DFT results

Cr1 Mo1, (010) slab, ~11 Å slab cut parallel to the {110} planes of the cubic parent structure by rSCAN → density of states within about 0.2 eV of the Fermi energy 0.857 states/eV per atom
Sn2 Te3 (space group R-3m, no. 166), nanosheet, 2-layer by DFT-LDA (remark: doubtful) → density of states within about 0.2 eV of the Fermi energy 0.541 states/eV per atom
Ag1 Au2 (space group I4/mmm, no. 139), (001) surface plane, film thickness 12.3 Å by HSE06 hybrid DFT → density of states within about 0.2 eV of the Fermi energy 0.203 states/eV per atom
Au2 Cu4 Pt3 (space group C2/m, no. 12), (100) surface plane, film thickness 8.0 Å by r2SCAN+rVV10 → density of states within about 0.2 eV of the Fermi energy 0.525 states/eV per atom
Ag4 Co1 Sc5 (space group P4/mmm, no. 123), (110) surface plane, film thickness 9.2 Å by DFT-LDA → density of states within about 0.2 eV of the Fermi energy 0.951 states/eV per atom, largest local magnetic moment (spin contribution) 0.002 Bohr magnetons
Au1 Bi2 Ca1 (space group P4/nmm, no. 129), (101) surface plane, film thickness 12.6 Å by DFT-LDA → density of states within about 0.2 eV of the Fermi energy 0.402 states/eV per atom
SrLa7 (space group Immm), (100) surface, 7.4 Å film by DFT (PBEsol) (remark: doubtful) → density of states within about 0.2 eV of the Fermi energy 1.545 states/eV per atom
Ba1 Si2 (space group P6/mmm, no. 191), (10-11) surface plane, film thickness 8.7 Å by DFT (PBEsol) → density of states within about 0.2 eV of the Fermi energy 0.436 states/eV per atom
La3 P1 Se2 (space group C2/m, no. 12), (010) surface plane, film thickness 12.7 Å by DFT (PBEsol) → density of states within about 0.2 eV of the Fermi energy 0.545 states/eV per atom
Co8 Mo1 (space group I4/mmm, no. 139), (001) surface plane, film thickness 3.5 Å by PBEsol+SOC (remark: doubtful) → density of states within about 0.2 eV of the Fermi energy 1.532 states/eV per atom, largest local magnetic moment (spin contribution) 1.458 Bohr magnetons, maximum absolute site-resolved orbital moment m<sub>orb</sub> 0.064 Bohr magnetons
Ca1 Ga3 Rh1 (space group I4mm, no. 107) by DFT (PBEsol) → density of states within about 0.2 eV of the Fermi energy 0.502 states/eV per atom, arithmetic mean of the Voigt and Reuss shear moduli 24.24 GPa, VRH Young's modulus 65.93 GPa, stiffness matrix element C11 101.8 GPa, stiffness matrix element C12 49.09 GPa, stiffness matrix element C13 74.32 GPa
Fe5 Ga1 Ti4 (space group P4/mmm, no. 123), (110) surface plane, film thickness 4.1 Å by DFT (PBEsol) (remark: doubtful) → density of states within about 0.2 eV of the Fermi energy 1.280 states/eV per atom, spin polarisation in the vicinity of the Fermi level -49.31 %, largest local magnetic moment (spin contribution) 1.599 Bohr magnetons